Calculated properties

Bi$_{6}$Hf$_{9}$Te$_{16}$ in No. 2 was studied in r2SCAN+rVV10, where its volume equals 32.0 Å^3/atom.

Within r²SCAN, a neutral Sb vacancy in Zr6RuSb2 in P-62m is found to have a ΔM$_{tot}$ per vacancy of 0.00 μB.

Within r²SCAN, weberite-type Ag$_{2}$Te$_{2}$O$_{7}$(010) is found to have an electron work function of 5.77 eV.

Zr$_{3}$Os$_{3}$SiP$_{2}$(11-21) in No. 189 was studied in GGA-PBEsol, where its γ$_{surf}$ equals 2.12 J/m².